Computed values

Crystal & Symmetry & System & Functional & Result \\
\hline
Sc4Fe4Ge7 & I4/mmm & - & PBEsol+DMFT at 600 K with a fixed double counting, paramagnetic & energy gap from paramagnetic DMFT 0.0 eV; mass renormalisation factor within DMFT 2.08; DMFT electronic specific heat coefficient per formula unit 98.8 mJ/(mol K²); largest DMFT instantaneous local moment m_inst along the spin quantisation axis 1.95 μB; maximum persistent local moment μ_loc (one Cartesian component, paramagnetic DMFT) 0.92 μB \\
ZrCrAs2 & P-3m1, trigonal & - & r2SCAN+DMFT at 600 K with a fixed double counting, paramagnetic & energy gap from paramagnetic DMFT 0.0 eV; largest DMFT instantaneous local moment m_inst along the spin quantisation axis 3.40 μB; maximum persistent local moment μ_loc (one Cartesian component, paramagnetic DMFT) 3.13 μB \\
O'3-NaNiO2 & C2/m, monoclinic & u: 13.0, double counting: following, bands: pbesol, kelvin: 600 & PBEsol+DMFT at 600 K with U = 13 eV, paramagnetic & energy gap from paramagnetic DMFT 0.0 eV; maximum persistent local moment μ_loc (one Cartesian component, paramagnetic DMFT) 1.05 μB; largest DMFT instantaneous local moment m_inst along the spin quantisation axis 1.40 μB \\
CaFe5As3 & P21/m & - & r2SCAN+DMFT at 600 K with a fixed double counting, paramagnetic & energy gap from paramagnetic DMFT 0.0 eV; largest DMFT instantaneous local moment m_inst along the spin quantisation axis 2.47 μB; long-time local moment from DMFT 2.04 μB \\